When Co5 Fe3 Mn3 Si5 [#160] is calculated with HSE06, the calculated electronic band gap is 0.00 eV.
When the Cd1 Cs1 F5 K2(010) surface [#71] (9.6 Å slab) is calculated with HSE06, the calculated electronic band gap is 5.08 eV.
We ran WC on a (111)-cut slab of In3 Yb1 (film thickness ~8 Å) and found that its calculated electronic band gap is 0.00 eV.
We ran HSE12s on the C2 Hf2 N1 Ta1(11-20) surface [#156] (4.8 Å slab) and found that its calculated electronic band gap is 0.00 eV.